{"compound": "strontium orthogermanate", "space_group": "Ama2", "system": "(010) biaxial strain, ε = -2%", "method": "r²SCAN0", "calculated lowest direct band-gap energy E_dir [eV]": 6.000}
{"compound": "SnHfTa2S8 (tin hafnium tantalum sulfide)", "space_group": "P2/m", "method": "BEEF-vdW", "DOS within ~0.4 eV of EF [states/eV per atom]": 0.410}
{"compound": "Al4BSb5", "space_group": "R3m", "method": "PET-MAD-S 1.6 (machine-learned potential)", "lowest zone-centre optic mode frequency (negative when imaginary) [cm-1]": 38.96}
{"compound": "HfTiAu", "space_group": "P4/nmm", "method": "r²SCAN+SOC", "formation energy [eV/atom]": -0.4}
{"compound": "SrCdC2N4", "space_group": "Cmcm", "method": "SevenNet-0 (machine-learned potential)", "maximum zone-centre vibrational frequency of the computational cell [cm-1]": 2225}
{"compound": "WMoSi4", "space_group": "P4/mmm", "method": "SevenNet-0 (machine-learned potential)", "formation energy [eV/atom]": -0.5}
{"compound": "InAlSe2Te", "space_group": "Cm", "system": "+1.6% (001) biaxial strain, out-of-plane dimension fixed", "method": "HSE06+D3(BJ)", "remark": "doubtful: the gap is so narrow that the bands may be crossed or inverted", "calculated lowest direct band-gap energy E_dir [eV]": 1.033}
{"compound": "FrAg4Br5 (francium silver bromide)", "space_group": "Immm", "method": "DFT (PBEsol)", "lowest zone-centre optic mode frequency (negative when imaginary) [cm-1]": -80.77}
{"compound": "B3N2P", "space_group": "I-4m2", "system": "ε = -2.4% along [110], all other strain components zero", "method": "GAM", "energy relative to the unstrained structure [meV per atom]": 7.851, "longitudinal stress in uniaxial tension (+) or compression (−) [GPa]": -13.08}
{"compound": "Fe-Co-Ga-Sn compound Fe8Co2GaSn", "space_group": "I4/mmm", "method": "r²SCAN+rVV10", "magnetization M [μ_B/atom]": 2.1}
{"compound": "NaGeAs", "space_group": "P63mc", "method": "DFT (PBEsol)", "elastic stiffness constant C33 [GPa]": 50.81, "elastic stiffness constant C44 [GPa]": 15.82, "Poisson's ratio from the Hill-averaged bulk and shear moduli": 0.238, "vL (polycrystal) [km s⁻¹]": 4.110, "speed of sound (shear waves, polycrystal) [km s⁻¹]": 2.411, "elastic Debye temperature θD [K]": 278.4}
{"compound": "ZrGeSiN4", "space_group": "Imma", "method": "PET-OMat-S (machine-learned potential)", "formation energy [eV/atom]": -0.6}
{"compound": "Li2MgGeSe3S", "space_group": "P1", "method": "hybrid DFT (HSE06)", "average volume per atom [Å3/atom]": 23}
{"compound": "lithium oxide", "space_group": "P42/mnm", "system": "(110) biaxial strain, ε = -1.2%", "method": "DFT (PBEsol)", "calculated VBM–CBM gap [eV]": 3.4, "observed": "unstrained Li2O (Fm-3m): band gap 8.0 eV (single crystal)"}
{"compound": "Pb2Sn3HgTe6 (lead tin mercury telluride)", "space_group": "Cm", "method": "SevenNet-l3i5 (machine-learned potential)", "remark": "without LO-TO splitting", "highest optical phonon frequency at Γ [cm-1]": 112}
{"compound": "Au2HgSiS2Se2", "space_group": "C2", "method": "vdW-DF2", "lowest zone-centre optic mode frequency (negative when imaginary) [cm-1]": 38.13}